optPBE-vdW predicts that Co4Pd4PtNi4 (I4/m) (remark: doubtful: it includes the strain energy of another functional's geometry) has a mixing enthalpy with respect to I4/m Co₄Pt₅Ni₄ and I4/m Co₄Pd₅Ni₄ of 9.931 meV atom⁻¹.